First-principles data

Calculations on HCHO* → HCO* + H* on Ir(111) with 2.5 nm⁻² of preadsorbed N,N'-dimethylacetamidinate (1.61 nm² cell, Me-amd: N,N'-dimethylacetamidinate) with optB88-vdW//rev-vdW-DF2 (remark: the same calculation in rev-vdW-DF2 missed its lab check on clean surfaces' barriers; the clean surface's value is doubtful; the clean surface's cell may differ in width) yield a ΔETS relative to the clean surface (gas-phase reference for both) of -0.12 eV. Calculations on the reaction Ru(CH2CHCH2)2(cod)* + H* → Ru(CH2CHCH2)(cod)* + CH3CHCH2* on Ru(0001) precovered with 10.1 H per nm² (1.59 nm² cell, cod: 1,5-cyclooctadiene) with r2SCAN+rVV10//rev-vdW-DF2 (remark: the same calculation in rev-vdW-DF2 missed its lab check on clean surfaces' barriers; the search may have missed a lower arrangement of the layer; only an estimate, as no saddle converged; the clean surface's cell may differ in width) yield a ΔETS relative to the clean surface (gas-phase reference for both) of 0.39 eV.